HSE run on Sc4As2PSe in P4/mmm, tetragonal finished: theoretical energy band gap = 0.00 eV
GW (G₀W₀@HSE06) run on In3Ga4P6As in R3m, rhombohedral finished: theoretical energy band gap = 1.77 eV